DFT results

We ran DFT (LDA) on polar orthorhombic (Pca21) Hf0.5Zr0.5O2 with Tb on 12.5% of the cation sites and compensating vacancies on 3.12% of the O sites (stress-free, one quasi-random Hf14Zr14Tb4O62 cell, single domain, axis 1 the long one and 3 along the polarization as counted from fluorite) (remark: not checked against measurements) and found that its piezoelectric charge constant d31 is 3.7 pm/V, its piezoelectric charge constant d32 is -3.6 pm/V, its piezoelectric charge constant d15 is 4.7 pm/V and its piezoelectric charge constant d24 is 13.7 pm/V.

We ran LDA on r²SCAN+rVV10 geometries on a free-standing (001)-oriented anatase TiO2 film (I41/amd, 6 cation layers thick) (2 by 2 cell, top and bottom faces each with 3 × (O removed, NH put in its place) per 57 Å² cell) (remark: not checked against measurements; these methods wrongly put other TiO2 phases below rutile) and found that its energy relative to the bulk rutile (P42/mnm) phase and free NH3 and H2O at 0 K is 536.9 meV per cation and its bulk energy of the corresponding polymorph with respect to rutile (P42/mnm) is -35.8 meV per cation.

We ran optB88-vdW on rev-vdW-DF2 geometries on an ordered monolayer of the carboxylic acid C11H5F17O2 (R-COOH → RCOO* + H*, R = 1H,1H,2H,2H-perfluorodecyl, H* on a surface anion) on bare monoclinic HfO2(-111) (remark: this kind of calculation missed its lab check) and found that its energetically most favourable coverage on a per-molecule basis, of 2.29 and 3.44 is 2.29 molecules/nm².

We ran r²SCAN ΔSCF on r²SCAN+rVV10 geometries on a surface C atom (bonded to 3 H, and to C of the adsorbate; 1.8 Å below the adsorbate-free surface's top heavy atom) beside reacted acetone (turned into C4H9O (with CH3 from the slab, on Si)) on α-cristobalite SiO2(101) with 2.4 OSiMe3 and 2.4 OH per nm² (coverage 0.61 per nm²) (remark: its lab check passed, but had no case like this; one of several forms of this termination; other products may be lower) and found that its C 1s core ionization energy (relative to the vacuum level of the surface with no adsorbate, calibrated using one experimental peak) is 288.96 eV.

We ran hybrid DFT (HSE06) on carbon at the silicon position paired with a silicon monovacancy (C_Si–V_Si) in zinc-blende Si0.5Ge0.5 (an ordered alloy, charge -1, spin 1/2, about Cs symmetry, nucleus: Ge with 1 C at 2.09 Å and 2 Si at 2.50 to 2.51 Å, 3.53 Å from the atom with the most spin) (remark: the ground state is unsure; may be spin-contaminated; rough, as it's sensitive to the k-mesh; the isotropic part lacks core polarization) and found that its isotropic ⁷³Ge hyperfine constant is 151 MHz and its b(⁷³Ge) (hyperfine tensor with A∥ = a + 2b) is 11.4 MHz.

We ran DFT (r2SCAN) on a vacancy paired with hydrogen in an interstitial position (V_Si–H_i) in diamond cubic Si (charge -1, C3v symmetry, atom: the defect's H, with 1 Si as neighbours) (remark: the ground state's spin is unsure) and found that its single-atom spring constant k_max along the stiffest direction with all other atoms clamped is 16.5 eV/Å², its middle eigenvalue of the on-site force-constant matrix with all other atoms held fixed is 1.09 eV/Å², its smallest eigenvalue of the on-site force-constant matrix with all other atoms held fixed is 1.08 eV/Å² and its harmonic zero-point energy difference (H minus D) is 57 meV.

We ran DFT-PBEsol on SrAg2Ge2 (I4/mmm, #139) and found that its lattice constant a is 4.4181 Å and its lattice parameter c is 10.6769 Å. As measured, SrAg2Ge2 (I4/mmm) has a = 4.45, c = 10.85 Å (ThCr2Si2 type).

When an O atom (neighbours Ga at 1.79 Å (which has 4 O), In at 2.16 Å (5 O), In at 2.21 Å (5 O)) in non-crystalline In–Ga–Zn oxide with [In]:[Ga]:[Zn] = 2:2:1 (defect-free quenched configuration #5) is calculated with r²SCAN ΔSCF (remark: not checked against measurements; a learned potential made the glass), the ΔBE(O 1s) relative to the O mean in the defect-free film is 0.01 eV.

When a zinc antisite on the indium site (Zn_In) in InGaZnO4 (P2/m, #10) (cation-ordered model, 6-fold O-coordinated In site, mean neighbour distance 2.19 Å, spin moment 2 μB at charge +1 and 1 μB at charge 0) is calculated with hybrid DFT (HSE06) (remark: from an extrapolated curve; such values missed their lab check), the structural relaxation energy of the q = +1 state from the atomic positions of the q = 0 state is 0.53 eV and the Huang–Rhys factor S for relaxation in charge state +1 from the geometry of charge state 0 is 17.

When C15 YRh2 (relaxed using the r2SCAN functional) is calculated with LAK + Boltzmann transport with a constant relaxation time (remark: the same calculation in r2SCAN missed its lab check on Hall coefficients for a constant mean free path), the 295 K ordinary Hall coeff. (low field, − for electrons, + for holes) is 1.01 ×10⁻¹⁰ m³/C.

We ran ωB97M-V//ωB97X-D3(BJ) on the gas-phase dissociation SnH2(OMe)2⁺ → SnH(OMe)2 + H⁺ (remark: not checked against measurements) and found that its dissociation energy D_0 is 7.41 eV.

When the etch step (*N)2(*NH)Si(SH) + HF(g) + H2O(g) → (*N)2(*NH)SiF + H2O(g) + H2S(g) (HF replacing SH, with H2O as the proton's relay) on NH2/NH-terminated β-Si3N4(0001) (6.0 NH2/nm², 6.0 NH/nm²) (1.50 nm² supercell) is calculated with HSE06-D3(BJ)//r²SCAN+rVV10 with a CCSD(T) cluster correction (remark: not checked against measurements; a lower adsorbed state, with the proton already passed, may exist), the total binding energy of the two coadsorbed reactants relative to the free molecules and surface (negative if bound) is -0.94 eV.

We ran ωB97M-V//ωB97X-D3(BJ) on gaseous Ta(NtBu)(NEtMe)3 (name: (tert-butylimido)tris(ethylmethylamido)tantalum (TBTEMT)) and found that its N 2p contribution to the orbital from which the electron is removed in vertical ionisation is 75 %, its H 1s contribution to the orbital from which the electron is removed in vertical ionisation is 15 %, its C 2p contribution to the orbital from which the electron is removed in vertical ionisation is 4 % and its rms radius of the hole orbital for vertical ionization is 2.2 Å.

We ran rev-vdW-DF2 on the Ru(10-11) surface reaction Ru(acac)3* → Ru(CH3C(O)CHC(CH2)O)(acac)2* + H* (acac: acetylacetonate) (remark: this method missed its lab check; close to its periodic image, so may depend on the cell's size; the barrier may be far too high, as the path may not begin at the reactant's lowest pose) and found that its activation energy (Ea) relative to the adsorbed reactant state is 0.48 eV.

When SrMgPt (Pnma, #62) (crystal structure from r2SCAN, cell edges b, a, c in order of increasing length) is calculated with hybrid DFT (HSE06), the areal ballistic conductance for transport normal to the (001) plane is 0.305 ×10¹⁵ S/m², the areal ballistic conductance for transport normal to the (100) plane is 0.300 ×10¹⁵ S/m², the areal ballistic conductance for transport normal to the (010) plane is 0.351 ×10¹⁵ S/m², the areal ballistic conductance for transport normal to the (110) plane is 0.369 ×10¹⁵ S/m², the areal ballistic conductance for transport normal to the (101) plane is 0.299 ×10¹⁵ S/m² and the areal ballistic conductance for transport normal to the (011) plane is 0.354 ×10¹⁵ S/m².

We ran RPBE//rev-vdW-DF2 on BH2Cl(ads) → BH2(ads) + Cl(ads) on the Mo(321) surface and found that its activation energy (Ea) relative to the adsorbed reactant state is 0.05 eV and its saddle-point energy with respect to the gaseous reactant is -1.95 eV.

When a free-standing (-111) slab of monoclinic (P21/c) ZrO2 with 6 cation layers (bare, doped with 1 Si for Zr per 44 Å² cell, dopants in the second cation layer) is calculated with PBEsol on r²SCAN+rVV10 geometries (remark: the same calculation in r2SCAN+rVV10 missed its lab check), the ΔE_seg of Si from the film centre (favourable if < 0) is -0.114 eV per Si.

When the gas-phase reaction InH2(vinyl) → InH + C2H4 is calculated with PBE0-D3(BJ) (remark: not checked against measurements), the molar enthalpy of reaction, Δ_rH_m, at 298 K is -10.7 kJ mol⁻¹ and the entropy change of the reaction at 298 K and 1 bar is 116 J/(mol K).

When the aqueous conversion of [Mg(C6H5O7)(H2O)3]⁻ (octahedral, singlet, ligand bound by 1 alcohol OH and 2 carboxyl O, protonated at coordinated alcohol O) to [Mg(C6H5O7)(H2O)2]⁻ (square pyramidal, singlet, ligand bound by 1 alcohol OH and 2 carboxyl O, protonated at coordinated alcohol O) (balanced by liquid water; ligand, in any protonation state: citrate) is calculated with r²SCAN-D4/SMD//B3LYP-D4 with no outer waters (remark: not checked against measurements), the ΔG⦵ at 25 °C is 18.9 kJ mol⁻¹.

When the aqueous cleavage of the Si-Cl bond of Si(OSiH3)2(OH)-Cl (a cluster model of SiO2 with leftover Cl) by F⁻ (plus 3 explicit H2O, etchant conc. 1 M, proceeding directly with no adduct on a path other than the lowest found) is calculated with DLPNO-CCSD(T)/CBS//B3LYP-D4 plus ωB97M-V/SMD solvation (remark: this method missed its lab check), the ΔG‡ at 25 °C (maximum rise in G from the reactants or any prior minimum) is 45.9 kJ mol⁻¹.

When a neutral Ne atom interacting with a neutral Cs atom in vacuum (lowest-energy electronic solution found, vs. two non-interacting atoms) is calculated with scalar-relativistic MP2 (remark: not checked against measurements), the interaction energy at a separation of 0.2 Å is 9731.1 eV, the interaction energy at a separation of 0.25 Å is 5998.3 eV, the interaction energy at a separation of 0.3 Å is 3986.4 eV, the interaction energy at a separation of 0.4 Å is 1980.2 eV, the interaction energy at a separation of 0.45 Å is 1433.5 eV and the interaction energy at a separation of 0.5 Å is 1061.8 eV.

We ran r²SCAN+rVV10 on HCl on suspended monolayer hexagonal BN (0.74 intact molecules per nm²) and found that its q_ads (Bader, net) is -0.04 e and its change in vacuum level on adsorption is 0.41 eV.

We ran r²SCAN+rVV10 on rescaled rev-vdW-DF2 geometries on Ni/Si-terminated NiSi(111) with one Si atom 0.3 Å below the surface replaced by Br (b < a < c setting, Br relaxes off-site) (remark: the same calculation in rev-vdW-DF2 missed its lab check on pure metals) and found that its Br-for-Si substitutional energy with μ(Br) = E(HBr, gas) − ½E(H2, gas) and μ(Si) = E(solid Si) per atom is -0.30 eV and its segregation energy relative to the equivalent site 4.9 Å below the surface (negative if this site is favored) is -3.72 eV.

We ran rev-vdW-DF2 on Ti(NH3)I3* → Ti(NH3)I2* + I* on N/Ti-terminated TiN(100) (remark: this method missed its lab check; the top lies below the separated reactants or products) and found that its activation energy (Ea) relative to the adsorbed reactant state is 0.60 eV.

We ran HSE06 on r²SCAN geometries on a Zn atom (bonded to 5 O; 3.29 Å from the defect) at an O vacancy (charge 0; the missing O was bonded to 1 In, 1 Ga and 2 Zn; nearest metals Ga at 1.6 Å, Zn at 1.7 Å, In at 2.4 Å, Zn at 2.6 Å and Zn at 3.3 Å) in non-crystalline In–Ga–Zn oxide with [In]:[Ga]:[Zn] = 1:1:4 (remark: such values missed their lab check; a learned potential made the glass; the sign means little, as η is near 1) and found that its zinc-67 quadrupolar coupling C_Q is 26.6 MHz.

When a surface W atom (bonded to 10 W, and to F of the adsorbate; level with the adsorbate-free surface's top heavy atom; one of 5 alike) beside reacted SF6 (split into FS (on W) and 5 × F (on W)) on clean W(110) surface (areal coverage of 0.88 per square nanometer) is calculated with PBEsol ΔSCF on r²SCAN+rVV10 geometries (remark: its lab check passed, but had no case like this; other products may be lower), the Fermi-referenced W 4f7/2 XPS binding energy calibrated to a single measured peak is 31.36 eV and the ΔBE(W 4f7/2) vs. the substrate peak is -0.03 eV.

When Te-doped 4H-SiC (P6₃mc, 1.3×10²¹ cm⁻³, 2.78% of C sites substituted) (periodic array of neutral dopants, site beside 4 Si (hexagonal), at the undoped r2SCAN lattice, site symmetry m, no spin-orbit coupling) is calculated with HSE06 on r²SCAN geometries (remark: not checked against measurements; another form is close in energy, and other methods may prefer it; the valence band edge is ill-defined), the calculated mean energy of the lowest impurity band in the gap (above the valence band edge) is 0.22 eV, the calculated bottom of the lowest impurity band in the gap (above the valence band edge) is -0.14 eV, the calculated top of the lowest impurity band in the gap (above the valence band edge) is 0.53 eV, the filling of the lowest impurity band in the gap is 100 %, the share on Te of the lowest impurity band in the gap is 27 % and the share on Te's neighbors of the lowest impurity band in the gap is 8 %.

When tetragonal-phase MoSi2(110) / TiN(111) (Ti-terminated) coincidence interface containing interstitial C (area per solute 0.71 nm², supercell with 4:9 surface cells, rotation angle 0.1°, in-plane strains in TiN of 0.9% and 0.6%) is calculated with DFT (r2SCAN) (remark: this method missed its lab check; an idealized interface, with no sites tried inside the TiN; the conductor would break within itself first), the Rice-Wang change in work of separation per solute atom, solute on the TiN fracture surface (negative if embrittling) is -0.76 eV and the change in ideal work of separation per unit area on solute segregation, solute remaining on the TiN surface is -0.17 J/m².

When the etch step *OH + *OH → *O + H2O(g) (H2O forming from OH and a neighbouring OH; once the site has reacted with 2 HCl) on pristine tetragonal SrTiO3(001) with SrO termination (surface unit cell of 1.21 nm²) is calculated with r²SCAN+rVV10 (remark: not checked against measurements; the initial surface may have a lower form; the product is barely a minimum), the surface reaction energy before product desorption is 0.43 eV.

When a neutral Cl atom interacting with a neutral Pb atom in vacuum (lowest-energy electronic solution found, vs. two non-interacting atoms) is calculated with scalar-relativistic CCSD(T) (remark: not checked against measurements; lacks spin-orbit coupling, which matters here), the interaction energy at a separation of 1 Å is 167.5 eV, the interaction energy at a separation of 1.1 Å is 111.1 eV, the interaction energy at a separation of 1.2 Å is 74.42 eV, the interaction energy at a separation of 1.3 Å is 49.65 eV, the interaction energy at a separation of 1.4 Å is 32.57 eV and the interaction energy at a separation of 1.5 Å is 20.71 eV.

When Al(CH3CH(CH2)CH3)3 adsorbed on Al/Rh-terminated RhAl(110) is calculated with detailed balance with unit sticking on r²SCAN+rVV10//rev-vdW-DF2 (remark: the same calculation in rev-vdW-DF2 missed its lab check on binding energies; some starts fell apart, so it may be short-lived), the log10(k_des/s⁻¹) at 200 °C is -3.0, the log10(k_des/s⁻¹) at 300 °C is 0.9 and the log10(k_des/s⁻¹) at 400 °C is 3.5.

We ran B3LYP-D4/C-PCM with no outer waters on [WO(O2)2(H2O)2](aq) (distorted pentagonal bipyramidal, singlet, ligand bound by 4 O; ligand, in any protonation state: peroxide) and found that its shortest W–O_lig distance is 1.935 Å, its longest bond length from W to the ligand's O is 1.965 Å, its W–O(oxo) bond distance is 1.712 Å, its shortest W–O(water) distance is 2.154 Å and its d_max(W–OH2) is 2.333 Å.